compound & symmetry & method & r2SCAN gap without SOC [eV] \\
\hline
yttrium orthocobaltite & Pnma & r2SCAN & 1.02 \\
C3H7N5O6 & P-1 & r2SCAN & 3.44 \\
Rb2MgGeCl6 & Fm-3m & r2SCAN & 3.47 \\
Ba2AlNbS6 & R-3m & r2SCAN & 0.38 \\